DFT results

Formula, System, Functional, Remark, Result
chlorinated α-Al2O3(0001) carrying 5.1 terminal Cl and 5.1 μ-OH groups per nm², "reaction O-H* + AlMe3 → O-AlMe2* + CH4 (first ligand exchange), computational cell spanning 1.37 nm^2", rev-vdW-DF2//r2SCAN+rVV10, r2SCAN+rVV10 missed its lab check on barriers, activation energy E_a measured from the adsorbed state 1.23 eV; E(TS) − E(separated reactants) 0.75 eV; backward activation energy from the adsorbed product complex 2.68 eV; overall energy barrier including desorption (largest rise from any state to a subsequent one) 1.23 eV
α-cristobalite SiO2(101) surface with 4.9 single silanol groups/nm², "reaction Mg-O-H* + LaCp3 → Mg-O-La(C5H5)2* + CpH (next cycle's ligand exchange; following O-H* + MgCp2 → O-Mg(C5H5)* + CpH and then O-Mg(C5H5)* + H2O → O-Mg(OH)* + CpH; the grafted Mg is bonded to two O and one OH of the surface), computational cell spanning 1.63 nm^2", RPBE//r2SCAN+rVV10, r2SCAN+rVV10 missed its lab check on barriers; the reference surface relaxed to a lower form; the starting fragment isn't quite the equation's, activation energy E_a measured from the adsorbed state 0.47 eV; E(TS) − E(separated reactants) 0.92 eV; backward activation energy from the adsorbed product complex 0.84 eV; overall energy barrier including desorption (largest rise from any state to a subsequent one) 0.92 eV
Si(110) surface with each topmost Si atom bonded to one H atom, "etch step Br2(g) → Br (held as an anion, near the surface but with no covalent bond to it) + Br (on a further Si and its neighbour Si), with the surface's Si-Si parted (the first reaction of Br2 near the Si-Si chain bond of (*Si)(*SiH)2SiBr), lateral cell size: 1.25 nm²", HSE06-D3(BJ)//r2SCAN+rVV10, r2SCAN+rVV10 missed its lab check on barriers; a lower path may exist; another bond may react more easily, "E_a (from the adsorbed state) 0.90 eV; ΔE‡ measured from the separated reactants 0.53 eV; reverse activation energy 0.37 eV; E_a,overall (largest value of later-state energy minus earlier-state energy) 0.90 eV"
otherwise clean GaAs(110) surface, "reaction Cl* + H* → HCl(g) (recombinative desorption) at two bonded surface atoms (Ga-Cl and As-H), 1.35 nm² simulation cell", rev-vdW-DF2//r2SCAN+rVV10, r2SCAN+rVV10 missed its lab check on barriers, energy barrier 1.27 eV; backward barrier from the adsorbed products 0.40 eV
otherwise H-terminated C(110) diamond surface, "reaction CH3* → CH2* + H* (decomposition of an adsorbed fragment; the group's H moves to a surface C atom that is bonded to its site) at two bonded surface atoms (C-CH3 and bare C), computational cell spanning 1.07 nm^2", HSE06-D3(BJ)//r2SCAN+rVV10, r2SCAN+rVV10 missed its lab check on barriers, energy barrier 1.71 eV; reverse activation energy 1.73 eV
CoCl2(10-14) with one added CoCl2 unit, "ligand transfer Cl* + Hhfac → hfac* + HCl, which hands hfac to the added Co atom (originally bonded to 4 Cl), in-plane supercell area: 1.49 nm2", rev-vdW-DF2//r2SCAN+rVV10, r2SCAN+rVV10 missed its lab check on barriers; a higher saddle may lie on the way, E_a from the adsorbed state 0.66 eV; energy of the TS referenced to the separated reactants -0.21 eV; backward barrier from the adsorbed product state 0.45 eV; overall barrier including desorption (largest rise from any state to a later one) 0.66 eV
Si0.5Ge0.5(100)-(2×1):H surface (one H per dimer atom), "reaction Si-H* + SiCl4 → Si-SiCl3* + HCl (ligand exchange on a hydrogen-ended surface), 1.22 nm² simulation cell", r2SCAN+rVV10, not checked against measurements; one random arrangement of the alloy, E_a from the adsorbed state 1.97 eV; apparent barrier referenced to separated reactants 1.66 eV; backward barrier from the adsorbed products 1.39 eV; overall energy barrier including desorption (largest rise from any state to a later one) 1.97 eV
amorphous Si3N4 slab bearing 4.3 NH2 and 4.3 NH per square nanometer of surface, "etch step (*N)2(*NH)SiF + HF(g) + HF(g) → (*N)(*NH)SiF2 + *NH + HF(g) (HF breaking the Si-N back bond (to *N), with a second HF as the proton's relay), at the Si atom initially bonded to one F (1.61 Å) and three N (1.70, 1.78, 1.82 Å), 1.78 Å bond cleaved, 1.16 nm² surface cell", rev-vdW-DF2//r2SCAN+rVV10, "r2SCAN+rVV10 missed its lab check on barriers; a higher saddle may lie on the way; a proton is already shared or passed in the adsorbed state; its edge-sharing tetrahedra may be unusually reactive; one patch of a glass that a learned potential made; one site of one small amorphous model; the surface is metastable, as it has a lower form", E_a (from the adsorbed state) 1.60 eV
bare InP(110), "etch step PF3(g) → F (on 1 In) + PF2 (on 1 P) (PF3 breaking its P-F bond), 1.47 nm² cell", ωB97M-V//r2SCAN+rVV10, not checked against measurements; the saddle may be that of another motion, "E_a from the adsorbed state 0.60 eV; energy of the TS referenced to the separated reactants 0.19 eV; reverse activation energy 0.28 eV; overall barrier height, max(E_j − E_i) for state j after state i 0.60 eV"
HfF4 in the amorphous phase, "ligand transfer F* + HI → I* + HF, which hands I to a top Hf atom (originally bonded to 6 F), in-plane supercell area: 1.39 nm2", r2SCAN+rVV10, this method missed its lab check on barriers; one site of one small amorphous model, E_a from the adsorbed state 0.54 eV; energy of the TS referenced to the separated reactants 0.04 eV; backward barrier from the adsorbed product state 0.26 eV; overall barrier including desorption (largest rise from any state to a later one) 0.80 eV
otherwise H-covered Ge(001) with a (2×1) reconstruction, "reaction GeH2* → Ge* + H2(g) (elimination from an adsorbed fragment; the group's H leaves with one of its own H atoms) bridging the two atoms of one dimer (Ge and Ge), 2.56 nm² simulation cell", RPBE//r2SCAN+rVV10, not checked against measurements; the surface rearranged as it relaxed, energy barrier 0.97 eV; backward barrier from the adsorbed products 0.67 eV
amorphous InGaZnO4 with 6.9 × 10¹⁴ OH groups/cm², "reaction O-H* + SiH2Cl2 → O-SiH2Cl* + HCl (first ligand exchange), computational cell spanning 1.16 nm^2", HSE06-D3(BJ)//r2SCAN+rVV10, r2SCAN+rVV10 missed its lab check on barriers; a higher saddle may lie on the way; one patch of a glass that a learned potential made, activation energy E_a measured from the adsorbed state 0.69 eV; E(TS) − E(separated reactants) -0.45 eV; backward activation energy from the adsorbed product complex 0.62 eV; overall energy barrier including desorption (largest rise from any state to a subsequent one) 0.69 eV
α-AlF3(01-12) at its sixfold site, "ligand transfer F* + SiBr4 → Br* + SiFBr3, which hands Br to a top Al atom (originally bonded to 6 F), 1.92 nm² cell", ωB97M-V//r2SCAN+rVV10, r2SCAN+rVV10 missed its lab check on barriers; the saddle may be that of another motion, forward barrier measured from an intermediate 0.33 eV; energy of the TS referenced to the separated reactants -0.46 eV; backward barrier from the adsorbed product state 0.38 eV
clean (001)-oriented slab of monoclinic WO3, "etch step *OH + *OH → *O + H2O(g) (H2O forming from OH and a neighbouring OH; once the site has reacted with 2 HBr), in-plane supercell area: 1.08 nm2", HSE06-D3(BJ)//r2SCAN+rVV10, not checked against measurements; the initial surface may have a lower form, reaction barrier 0.75 eV; backward barrier from the adsorbed product state 1.14 eV
hydroxylated cubic bixbyite In2O3(111) with 3.4 bridging OH groups per nm², "reaction OH* + NH3 → NH2* + H2O (surface group's replacement), 1.78 nm² simulation cell", RPBE//r2SCAN+rVV10, not checked against measurements; the barrier may be largely the molecule's release from another site, E_a from the adsorbed state 0.98 eV; apparent barrier referenced to separated reactants 0.47 eV; backward barrier from the adsorbed products 0.56 eV; overall energy barrier including desorption (largest rise from any state to a later one) 0.98 eV
"hydroxylated HfO2(-111) of the monoclinic phase, with 2.3 terminal and 2.3 bridging OH groups per nm²", "reaction O-H* + GeBr4 → O-GeBr3* + HBr (first ligand exchange), computational cell spanning 1.31 nm^2", r2SCAN+rVV10, this method missed its lab check on barriers; other bonds change too, "E_a, measured from an intermediate 0.80 eV; E(TS) − E(separated reactants) -0.56 eV; reverse activation energy from an intermediate 1.10 eV; overall energy barrier including desorption (largest rise from any state to a subsequent one) 1.31 eV"
ZnF2(110), "ligand transfer F* + NbCl5 → Cl* + NbFCl4, which hands Cl to a top Zn atom (originally bonded to 5 F), 1.65 nm² cell", RPBE//r2SCAN+rVV10, r2SCAN+rVV10 missed its lab check on barriers; a higher saddle may lie on the way; a lower path may exist; the saddle may be that of another motion, E_a from the adsorbed state 0.43 eV; energy of the TS referenced to the separated reactants 0.46 eV; backward barrier from the adsorbed product state 0.33 eV
unpassivated AlN(10-10) surface, "reaction Ti(NMe2)4 → Ti(NMe2)3* + NMe2* (dissociative adsorption), 0.93 nm² simulation cell", HSE06-D3(BJ)//r2SCAN+rVV10, r2SCAN+rVV10 missed its lab check on barriers; a lower path may exist; crowded by its periodic images, E_a from the adsorbed state 1.11 eV; apparent barrier referenced to separated reactants -4.00 eV; reverse activation energy 1.32 eV
"hydrogenated amorphous silicon carbide (a-SiC:H, 42 at.% H, Si40C44H60 cell)", "reaction Si-H + CH3OH → Si-OCH3 + H2 of one molecule with one Si-H bond, at the bond giving the lowest saddle point located", rev-vdW-DF2 on r2SCAN+rVV10 geometries, "barely checked against measurements; the glass is a bond-switching model; probably about 0.2 eV too low, to judge by coupled cluster on molecules", activation barrier ΔE‡ referenced to the molecule's most stable precursor state at the bond 1.47 eV
Si28B6P4O75 model of BPSG with three B and two P for every 14 Si, "reaction P=O + HCl → P(Cl)-OH of one molecule with one P=O bond, 2 typical bonds, averaged", PBE0-D3(BJ) on r2SCAN+rVV10 geometries, "barely checked against measurements; the glass is a bond-switching model; probably about 0.2 eV too low, to judge by coupled cluster on molecules; many such bonds gave no path; the molecule may have easier ways to react", activation barrier ΔE‡ referenced to the molecule's most stable precursor state at the bond 1.35 eV